Calculated properties

Compound	Space group	System	Theory	Remark	Result
BaSr₄InAl₅	No. 187	-	HSE	-	mean density of states in a window of roughly ±0.4 eV centred on EF 0.504 states/eV per atom
Pd₂NiSb₆	No. 162	(101̄0)-oriented surface, slab thickness = 22.9 Å	WC	doubtful: it includes the strain energy of another functional's geometry	surface formation energy 0.83 J m-2
LaCrF6	Fm-3m	neutral Cu interstitial, 32-atom cell, from the pure elements	HSE	-	defect formation energy 3.36 eV
MgZn2-type UNi₂	-	(101̄0)-oriented surface, slab thickness = 12.6 Å	GGA-PBEsol	-	⟨dNN⟩ 2.518 Å; vertical distance between the film's topmost and bottommost nuclei 11.16 Å; smallest interatomic separation 2.369 Å
CdAl2SnO6	R3	neutral Cd vacancy, 40-atom cell	r²SCAN	-	average outward relaxation of the first-neighbor shell around the defect 0.067 Å; maximum displacement of a host atom from its unrelaxed position 0.154 Å
SrLa3Al8	Cm	neutral La-on-Al antisite (site 1 of 4), 36-atom cell, from the pure elements	r2SCAN+SOC	doubtful: it includes the strain energy of another functional's geometry	defect formation energy 1.83 eV
BaLaAgS₃	No. 11	neutral S antisite on the Ag site, 24-site supercell	DD-RSH-CAM	-	calculated largest energy gap near the Fermi level 1.260 eV; calculated ε(lowest unoccupied) − ε(highest occupied) 1.213 eV; total spin magnetic moment of the cell 1 Bohr magnetons; largest single-site spin moment (m_max) 0.305 Bohr magnetons
Y₂HfPt₃Si₄	No. 115	neutral Hf self-interstitial, 30-site supercell, all Δμ = 0 relative to the elemental phases	r2SCAN+SOC	doubtful: it includes the strain energy of another functional's geometry	defect formation energy 3.21 eV
NiAgF₂	No. 166	(112̄0)-oriented surface, slab thickness = 4.4 Å	GGA-PBEsol	doubtful	mean density of states in a window of roughly ±0.2 eV centred on EF 0.344 states/eV per atom; DOS spin polarization near EF -82.45 %
CsTlCu₂Cl₄	No. 23	-	PET-OMAD-S+D3(BJ) (machine-learned potential)	doubtful: it relaxed to a cell whose proportions differ from the given one's by over 8%	Voigt–Reuss–Hill shear modulus 5.35 GPa; Young's modulus E in the Hill approximation 14.49 GPa; Poisson's ratio (Voigt–Reuss–Hill average) 0.354; longitudinal acoustic velocity (polycrystalline average) 2.241 km/s; polycrystalline transverse sound velocity 1.064 km/s; Debye temperature ΘD from the average sound velocity 119.3 K
VCr5	Cmmm	-	optB88-vdW	-	mean density of states in a window of roughly ±0.4 eV centred on EF 0.664 states/eV per atom
RbKI₂O₆	No. 6	neutral interstitial H, 30-site supercell	GGA-PBEsol	-	calculated largest energy gap near the Fermi level 1.973 eV; calculated ε(lowest unoccupied) − ε(highest occupied) 1.973 eV
Li₂MgGeS₄	No. 82	-	HSE	-	calculated largest energy gap near the Fermi level 4.090 eV; calculated ε(lowest unoccupied) − ε(highest occupied) 4.090 eV
211 MAX phase Ti₂AlC	-	Mn substitutional on Al, doped with 25% manganese	PBEsol+DMFT	-	largest long-lived d-shell local moment in the paramagnetic state 3.445 Bohr magnetons; maximum instantaneous local moment of a d shell 3.629 Bohr magnetons
vacancy-ordered double perovskite Rb₂TiCl₆	-	-	r²SCAN	-	bulk modulus B 16 GPa
Sr₂Ni₃	-	slab cut parallel to the (110) plane, thickness ≈ 9 Å, Ca substituted for the outermost Sr	HSE	-	mean density of states in a window of roughly ±0.2 eV centred on EF 0.484 states/eV per atom
Pb₃O₄	No. 55	In substitutional on Pb (site 1 of 2), 1 of 12 replaced	TPSS	doubtful: it includes the strain energy of another functional's geometry	substitution energy E_sub -0.72 eV
Zr₂Ti₂BiSb	No. 107	-	GGA-PBEsol	-	average volume per atom 20.6 Å^3/atom
wolframite-type InVO4	P2/c	-	HSE	-	calculated largest energy gap near the Fermi level 3.039 eV; calculated ε(lowest unoccupied) − ε(highest occupied) 3.039 eV
PdAgZn2	P4/mmm	(110) surface, 8.0 Å film	vdW-DF2	doubtful	mean density of states in a window of roughly ±0.2 eV centred on EF 0.321 states/eV per atom
La5ZnPb3	P63/mcm	neutral Pb-on-Zn antisite, 36-atom cell, from the pure elements	HSE	doubtful: it includes the strain energy of another functional's geometry	defect formation energy -0.79 eV
AuAgCu₂	No. 47	-	HSE	-	mean density of states in a window of roughly ±0.2 eV centred on EF 0.239 states/eV per atom; mean Fermi velocity ⟨vF⟩ 12.32 10⁵ m/s
HfZrTaS₆	-	Br substitutional on S (next to 1 Hf and 2 Zr) in a sheet, 1 of 18 replaced	r²SCAN	-	cell length a 3.558 Å; b-axis length 18.64 Å; separation of the outermost nuclei along the surface normal 3.250 Å; mean distance between the dopant and its 3 nearest neighbours 2.830 Å
Mn₂NiPd₉Ga₂	No. 8	small pair separation	r²SCAN	-	closest separation of the Ni atom pair 2.487 Å
BiAlO₃	No. 99	Hg substitutional on Al, 1 of 8 replaced	optB86b-vdW	doubtful: it includes the strain energy of another functional's geometry	substitution energy E_sub 9.09 eV
Sr₄Mg₃	-	slab cut parallel to the (110) plane, ≈9-Å-thick layer	LDA	-	calculated bandgap energy 0.00 eV
TaSiC₂	No. 1	-	GGA-PBEsol	-	calculated bandgap energy 0.00 eV
Au₂Ag₁₂In₅	-	slab cut parallel to the (100) plane, thickness: approx. 13 Å, indexing: ordered cell, substitution: Pd for outermost In	GGA-PBEsol	-	calculated bandgap energy 0.00 eV
Na₄NpO₅	No. 87	F substitutional on O (6-fold site), 1 of 15 replaced	MVS	doubtful: the cells may be in different spin or electronic states, so their differences needn't come from the stated change	total spin magnetic moment of the cell 1.995 Bohr magnetons; largest single-site spin moment (m_max) 1.385 Bohr magnetons
GeS	No. 38	neutral interstitial H, 24-site supercell	rVV10	-	mean density of states in a window of roughly ±0.4 eV centred on EF 0.157 states/eV per atom
La₂NiZn₃	No. 25	Ga substitutional on Zn (next to 1 Ni and 2 Zn), 1 of 12 replaced	GGA-PBEsol	-	substitution energy E_sub -0.54 eV
Bi₂PoSe₂	No. 160	ultrathin sheet, 1-layer-thick film	r2SCAN+D3(BJ)	-	heat of formation -0.28 eV/atom